Calculated properties

rev-vdW-DF2 run on adlayer of N(CH3)2 on the Si termination of CoSi2(111), 1.12 nm² cell (remark: not checked against measurements) finished: ΔE_f per adsorbate at θ = 0.9 nm⁻² (ref. CH4(g), NH3(g), H2(g)) = 0.95 eV, ΔE_f per adsorbate at θ = 1.8 nm⁻² (ref. CH4(g), NH3(g), H2(g)) = 1.00 eV, ΔE_f per adsorbate at θ = 2.7 nm⁻² (ref. CH4(g), NH3(g), H2(g)) = 1.04 eV, ΔE_f per adsorbate at θ = 3.6 nm⁻² (ref. CH4(g), NH3(g), H2(g)) = 1.08 eV, ΔE_f per adsorbate at θ = 4.5 nm⁻² (ref. CH4(g), NH3(g), H2(g)) = 1.23 eV, ΔE_f per adsorbate at θ = 5.4 nm⁻² (ref. CH4(g), NH3(g), H2(g)) = 1.45 eV
rev-vdW-DF2 run on C-adatom-covered hexagonal MoSi2(10-11) (Si-terminated), 1.07 nm² cell (remark: not checked against measurements) finished: average formation energy per adsorbate with respect to CH4 and H2 gases, 0.9 adsorbates/nm² = 1.57 eV
RPBE//rev-vdW-DF2 run on an adlayer of SiF on Si-terminated C54-TiSi2(111), 1.36 nm² cell (remark: not checked against measurements; at best metastable in rev-vdW-DF2) finished: ΔE_f per adsorbate at θ = 5.9 nm⁻² (ref. HF(g), SiH4(g), H2(g)) = -1.02 eV
r²SCAN+rVV10//rev-vdW-DF2 run on an adlayer of NH2 on Ru(10-15), 1.35 nm² cell (remark: at best metastable in rev-vdW-DF2; a forced packing, past saturation) finished: average formation energy per adsorbate with respect to NH3 and H2 gases, 17.7 adsorbates/nm² = 0.24 eV
RPBE//rev-vdW-DF2 run on acac overlayer on the (321) face of molybdenum, 1.11 nm² cell, acac: acetylacetonate (remark: not checked against measurements) finished: ΔE_f per adsorbate at θ = 0.9 nm⁻² (ref. CH4(g), H2O(g), H2(g)) = 4.38 eV, ΔE_f per adsorbate at θ = 1.8 nm⁻² (ref. CH4(g), H2O(g), H2(g)) = 4.08 eV, ΔE_f per adsorbate at θ = 2.7 nm⁻² (ref. CH4(g), H2O(g), H2(g)) = 4.61 eV, ΔE_f per adsorbate at θ = 3.6 nm⁻² (ref. CH4(g), H2O(g), H2(g)) = 5.25 eV
RPBE//rev-vdW-DF2 run on an adlayer of atomic N on Rh(211), 1.07 nm² cell (remark: the surface itself rearranges) finished: E_form per adsorbate (mean, 9.4 nm⁻², N2(g) reference) = 0.33 eV, E_form per adsorbate (mean, 13.1 nm⁻², N2(g) reference) = 0.72 eV, E_form per adsorbate (mean, 18.7 nm⁻², N2(g) reference) = 1.19 eV
r²SCAN+rVV10//rev-vdW-DF2 run on CH3C overlayer on W(110), 1.14 nm² cell finished: average formation energy per adsorbate with respect to CH4 and H2 gases, 10.5 adsorbates/nm² = 1.28 eV